- GeSiC(010) slab (No. 12), 6.9 Å thick film: r2SCAN calculated band gap 0.0 eV
- 1T-SnSe2 (P-3m1), sheet, 3 layers: PBE0@PBE calculated band gap 1.9 eV; vs measured: bulk SnSe2 (trigonal, P-3m1): band gap 0.97 eV
- 2H-SnS2, freestanding sheet, 4 monolayers: HSE06@PBE calculated band gap 2.2 eV; vs measured: SnS2 (P-3m1): band gap 2.27 eV (monolayer)
- ordered W0.5Mo0.5, (001)-oriented slab, roughly 10 Å in thickness, a {211} face of the cubic parent, outermost tungsten substituted with niobium: PBE calculated band gap 0.0 eV